DFT results

formula, symmetry, case, method, result
CaN₂Sn, No. 33, -, r2SCAN, net spin moment 0.00 μB per atom
Dy₃STl, No. 62, -, r2SCAN+rVV10, formation energy -1.20 eV/atom
wurtzite-derived N₂TiZn, -, -, HSE06, formation energy -0.97 eV/atom
In₂P₄SnZn, No. 121, -, Boltzmann equation in r2SCAN+rVV10, "fractional contribution of intermode tunnelling to κph at T = 300 K from the phonon Boltzmann equation in r2SCAN 0.18 %; max/min LTC anisotropy at 300 K (DFT-r2SCAN + BTE) 1.00; lattice thermal conductivity along the least conductive direction at 300 K (BTE, r2SCAN) 39.70 W m-1 K-1; mean phonon Γ/ω (r2SCAN+vdW, 300 K) 0.3 %; orientation-averaged phonon thermal conductivity at 300 K from r²SCAN Boltzmann transport calculations 39.73 W m-1 K-1"
CaGd₂Te₄, No. 12, -, r2SCAN+rVV10, density 5.86 g/cm^3; formation energy with respect to competing phases 10 meV/atom; crystal binding energy relative to isolated atoms 4.69 eV/atom
YMoN3, C2/c, (010) surface, r2SCAN, specific surface energy 1.14 J m-2
CuMnO₄V, No. 63, start: r²SCAN, DFT (r2SCAN), r2SCAN mean-field band gap underlying one-shot GW 1.33 eV
CaGe₂Zn, No. 164, spin-orbit: if heavy, linear response in r2SCAN, λe-ph 0.40